Computed values

When AgMgZn4 (P-6) is calculated with GGA-PBEsol (remark: doubtful: the cell and its end members may not have kept one structure), the enthalpy of mixing ΔH_mix from the P-62m end members AgZn5 and AgMg5 is -26.94 meV per atom.